First-principles data

Task: estimate the GGA-PBEsol result for MgS2SeZn2 (space group I-4m2) (applied [110]–[001] shear of +0.75%).
Answer: ΔE vs. the undeformed cell 0.135 meV per atom and stress in shear 0.272 GPa

Q: What does r²SCAN give for PdPbF6 (space group R-3) (+2% biaxial strain in the (0001) plane)?
A: The ΔE vs. the undeformed cell is 0.815 meV per atom and the average in-plane stress (σxx + σyy)/2 (tensile > 0) is 0.393 GPa.